Computed values

Calculations on heavily gallium-doped ZnSe (F-43m, 1.4×10²¹ dopant atoms/cm³ on 6.25% of the zinc sites) (neutral dopants in a periodic supercell, undoped r2SCAN lattice parameters, without SOC) with HSE06 on r2SCAN geometries (remark: not checked against measurements; its carriers are neither clearly free nor bound) yield a computed mean energy of the majority-spin Ga s level in the gap (above the valence band edge) of 2.39 eV, a computed bottom of the majority-spin Ga s level in the gap (above the valence band edge) of 2.25 eV, a computed top of the majority-spin Ga s level in the gap (above the valence band edge) of 2.44 eV, a filling of the majority-spin Ga s level in the gap of 100 % and a share on Ga of the majority-spin Ga s level in the gap of 36 %.